| compound | space group | case | theory | length of the slip vector, b [Å] |
|---|---|---|---|---|
| cubic Ge (germanium) | Fd-3m, no. 227 | 1/6[11-2](111) slip, glide set, 2% biaxial compressive strain in the slip plane | r2SCAN | 2.271 |
| cubic Al3Sc (scandium trialuminide) | Pm-3m, no. 221 | 1/6[11-2](111) slip, slip between atomic layers 2.34 Å apart, 2% in-plane biaxial tension | r2SCAN | 1.702 |
| cubic CdTe (cadmium telluride) | F-43m, no. 216 | 1/2[1-10](111) slip, shuffle-type slip, 10×10²⁰ e⁻/cm³ of free carriers | r2SCAN | 4.637 |
| hexagonal SiC (silicon carbide) | P63mc, no. 186 | 1/3[-1100](0001) slip, 4H glide set, free hole density n_h = 2×10²⁰ /cm³ | r2SCAN | 1.777 |
| cubic GaP (gallium(III) phosphide) | F-43m, no. 216 | 1/2[1-10](111) slip, shuffle-set slip, in-plane biaxial strain of +2% (positive = tensile) | r2SCAN | 3.932 |
| cubic BeSe (beryllium selenide) | F-43m, no. 216 | 1/2[110](001) slip, interplanar spacing 1.29 Å at the slip plane | r2SCAN | 3.651 |
| cubic InSb (indium(III) antimonide) | F-43m, no. 216 | 1/2[1-10](111) slip, slip between the closely spaced atomic planes (glide set) | r2SCAN | 4.635 |
| cubic RuAl (ruthenium aluminide) | Pm-3m, no. 221 | 1/2[1-11](110) slip, ε_∥ = +2% (biaxial, in-plane, tension positive) | r2SCAN | 2.635 |
| Pt3Ti | Pm-3m | slip by 1/2[1-10] on (111), between atomic planes 2.26 Å apart | r2SCAN | 2.773 |
| orthorhombic Ag3Sn | Pmmn, no. 59 | slip on (010) with slip vector [100], slip between neighbouring atomic layers 2.40 Å apart, cell setting with b < c < a | r2SCAN | 6.031 |
| InP | F-43m | slip by 1/2[1-10] on (111), in the shuffle set, under 2% tensile biaxial strain in the plane | r2SCAN | 4.260 |
| hexagonal InAs (indium(III) arsenide) | P63mc, no. 186 | slip on (10-10) with slip vector [0001], interplanar spacing 2.49 Å at the slip plane | r2SCAN | 7.084 |
| cubic Ta (tantalum metal) | Im-3m, no. 229 | 1/2[1-11](110) slip | r2SCAN | 2.862 |
| Ag | Fm-3m | slip by 1/2[110] on (001) | r2SCAN | 2.903 |
| cubic NiSi2 (nickel disilicide) | Fm-3m, no. 225 | slip on (001) with slip vector [100], slip between atomic layers 1.31 Å apart, 2% in-plane biaxial tension | r2SCAN | 5.494 |
| cubic BAs (boron arsenide) | F-43m, no. 216 | 1/6[11-2](111) slip, glide-set plane, n-type with a carrier density of 10×10²⁰ cm^-3 | r2SCAN | 1.953 |
| cubic C (carbon) | Fd-3m, no. 227 | 1/6[11-2](111) slip, glide-set plane, 2% in-plane biaxial tension | r2SCAN | 1.482 |
| cubic GaAs (gallium(III) arsenide) | F-43m, no. 216 | 1/6[11-2](111) slip, glide-set plane, n-type with a carrier density of 10×10²⁰ cm^-3 | r2SCAN | 2.314 |
| hexagonal CdSe (cadmium selenide) | P63mc, no. 186 | 1/3[-1-123](11-22) slip, interplanar spacing 1.39 Å at the slip plane | r2SCAN | 8.303 |
| hexagonal CdS (cadmium sulphide) | P63mc, no. 186 | 1/3[-12-10](10-10) slip, slip plane in the smaller of the interplanar spacings, 1.20 Å | r2SCAN | 4.164 |
| cubic AlAs (aluminum arsenide) | F-43m, no. 216 | 1/2[1-10](111) slip, on the shuffle plane, slip plane compressed equibiaxially by 2% | r2SCAN | 3.935 |
| tetragonal TaP (tantalum phosphide) | I41md, no. 109 | slip on (001) with slip vector [010], interplanar spacing 1.90 Å at the slip plane | r2SCAN | 3.323 |
| tetragonal TiO2 (titania) | P42/mnm, no. 136 | slip on (101) with slip vector [10-1], interplanar spacing 0.76 Å at the slip plane | r2SCAN | 5.463 |
| cubic Si (silicon) | Fd-3m, no. 227 | 1/2[1-10](111) slip, shuffle-type slip, 10×10²⁰ h⁺/cm³ of free carriers | r2SCAN | 3.850 |